Compound	Symmetry	Case	Functional	Remark	Result
MnFeSn	Pnma, No. 62	-	PBEsol	-	frequency of the lowest Γ-point optical mode (negative values denote imaginary frequencies) 73.54 cm⁻¹
IrAsF6	R-3	-	SevenNet-0 (machine-learned potential)	-	frequency of the lowest Γ-point optical mode (negative values denote imaginary frequencies) -120.0 cm⁻¹
In4P3As	R3m, No. 160	-	r2SCAN	-	frequency of the lowest Γ-point optical mode (negative values denote imaginary frequencies) 40.59 cm⁻¹
La2YAu3O6	C2/m, No. 12	-	SevenNet-l3i5 (machine-learned potential)	-	frequency of the lowest Γ-point optical mode (negative values denote imaginary frequencies) 46.28 cm⁻¹
Mg2Ge3	Pnnm, No. 58	-	PET-OMAD-S (machine-learned potential)	-	frequency of the lowest Γ-point optical mode (negative values denote imaginary frequencies) -81.60 cm⁻¹
Co4RhVS8	R3m	-	PET-OMat-S (machine-learned potential)	-	frequency of the lowest Γ-point optical mode (negative values denote imaginary frequencies) 130.0 cm⁻¹
Y3C2	R-3m, No. 166	-	PBEsol	-	frequency of the lowest Γ-point optical mode (negative values denote imaginary frequencies) 62.05 cm⁻¹
VCuGa2	P4/mmm, No. 123	-	PET-OMat-S (machine-learned potential)	-	frequency of the lowest Γ-point optical mode (negative values denote imaginary frequencies) 137.6 cm⁻¹
Li4UO5	I4/m, No. 87	+0.75% equibiaxial strain in (001)	HSE06	-	frequency of the lowest Γ-point optical mode (negative values denote imaginary frequencies) 138.6 cm⁻¹
PtRu8	I4/mmm, No. 139	-	PET-OMat-S (machine-learned potential)	-	frequency of the lowest Γ-point optical mode (negative values denote imaginary frequencies) 121.8 cm⁻¹
Zn5Se4Te	I4/mmm, No. 139	-	MACE-MPA-0 (machine-learned potential)	-	frequency of the lowest Γ-point optical mode (negative values denote imaginary frequencies) -34.07 cm⁻¹
MoPd4	I4/m	-	PBEsol	-	frequency of the lowest Γ-point optical mode (negative values denote imaginary frequencies) 150.4 cm⁻¹
Nb3MoRu2	P4/mmm	-	PBEsol	-	frequency of the lowest Γ-point optical mode (negative values denote imaginary frequencies) 90.22 cm⁻¹
BeZn3S2Se2	R3m, No. 160	-	PBEsol	-	frequency of the lowest Γ-point optical mode (negative values denote imaginary frequencies) 46.00 cm⁻¹
Pd2CuGa	P4/mmm, No. 123	-1.6% equibiaxial strain in (001)	PET-OMat-S (machine-learned potential)	-	frequency of the lowest Γ-point optical mode (negative values denote imaginary frequencies) 111.3 cm⁻¹
Ta2Co3Ag2	R3m, No. 160	-	EAM (force field)	-	frequency of the lowest Γ-point optical mode (negative values denote imaginary frequencies) 26.01 cm⁻¹
Ba3As2Sb	P-62m, No. 189	-	PET-OMat-S+D3(BJ) (machine-learned potential)	-	frequency of the lowest Γ-point optical mode (negative values denote imaginary frequencies) 43.63 cm⁻¹
CoCu5	P2/m, No. 10	-	EAM (force field)	-	frequency of the lowest Γ-point optical mode (negative values denote imaginary frequencies) 92.41 cm⁻¹
PbLa2Se3	P-3m1, No. 164	-	SevenNet-0 (machine-learned potential)	-	frequency of the lowest Γ-point optical mode (negative values denote imaginary frequencies) 27.85 cm⁻¹
Ta4Pd	I4/m, No. 87	-	PET-OMat-S (machine-learned potential)	-	frequency of the lowest Γ-point optical mode (negative values denote imaginary frequencies) 110.6 cm⁻¹
CaLu2O4	Fd-3m	-	MACE-MPA-0+D3(BJ) (machine-learned potential)	-	frequency of the lowest Γ-point optical mode (negative values denote imaginary frequencies) 70.32 cm⁻¹
InSiGe2C3N	Pm, No. 6	-	r²SCAN+D3(BJ)-ATM	-	frequency of the lowest Γ-point optical mode (negative values denote imaginary frequencies) 125.6 cm⁻¹; orientationally averaged electronic relative permittivity ε_r,∞ 7.152; direction-averaged n(0) 2.674
K2CdSiSe4	I-42m, No. 121	-	PET-MAD-S 1.6 (machine-learned potential)	-	frequency of the lowest Γ-point optical mode (negative values denote imaginary frequencies) 42.62 cm⁻¹
WNi4Al	F-43m	-	HSE06	doubtful	frequency of the lowest Γ-point optical mode (negative values denote imaginary frequencies) -41.64 cm⁻¹
CsNa4Cl5	Immm, No. 71	-	PBEsol	-	frequency of the lowest Γ-point optical mode (negative values denote imaginary frequencies) -53.76 cm⁻¹; orientationally averaged electronic relative permittivity ε_r,∞ 2.564; direction-averaged n(0) 1.601
In4Bi	P-3m1, No. 164	-	LDA	-	frequency of the lowest Γ-point optical mode (negative values denote imaginary frequencies) 19.81 cm⁻¹
LaAgSb	P63/mmc	-	HSE06	-	frequency of the lowest Γ-point optical mode (negative values denote imaginary frequencies) 41.85 cm⁻¹
AuIn3As2S2	P-4m2, No. 115	-	PET-MAD-S 1.6 (machine-learned potential)	-	frequency of the lowest Γ-point optical mode (negative values denote imaginary frequencies) -41.54 cm⁻¹
MgCd3SeTe3	Cm, No. 8	-	PBEsol	-	frequency of the lowest Γ-point optical mode (negative values denote imaginary frequencies) 27.38 cm⁻¹
BaNaBiTe3	P21/m, No. 11	-	PET-MAD-S 1.6 (machine-learned potential)	-	frequency of the lowest Γ-point optical mode (negative values denote imaginary frequencies) 35.03 cm⁻¹
LaVGeN	P4/nmm, No. 129	-	PET-OMat-S (machine-learned potential)	-	frequency of the lowest Γ-point optical mode (negative values denote imaginary frequencies) 94.06 cm⁻¹
W2ZrPd4Ge2Si2	Immm, No. 71	-	PET-OMat-S (machine-learned potential)	-	frequency of the lowest Γ-point optical mode (negative values denote imaginary frequencies) 75.71 cm⁻¹